amorphous InGaZnO4 with a low mass density of 5.53 g cm⁻³, Zn atom (bonded to 4 O; 3.04 Å from the defect) at interstitial H (charge -1; as a hydroxyl; nearest metals Ga at 2.4 Å, In at 2.6 Å, In at 2.8 Å, Ga at 2.8 Å and In at 2.8 Å)
functional: r²SCAN
remark: not checked against measurements; a learned potential made the glass; the structure isn't a minimum in HSE06; metals trap two of the electrons, and in HSE06 such forms are almost never as stable as charge +1; includes a lasting rearrangement of the glass; without the cell's charged background, about 0.2 eV higher per unit of positive charge; with the core hole its sign may differ
initial-state zinc 1s core-electron binding energy minus its mean value in the film without defects: -0.11 eV
initial-state Zn 1s core-level binding energy shift relative to the same atom in the defect-free structure: -0.10 eV